Crystal & Space group & Functional & Mass per unit volume [g/cm³] & Energy above the convex hull of competing phases [meV per atom] & Atomization energy per atom [eV per atom] & DOS(E$_{F}$) [per eV per atom] \\
\hline
VMoS$_{4}$F & C2/m & r2SCAN+rVV10 & 3.80 & 84 & 4.73 & 0.13 \\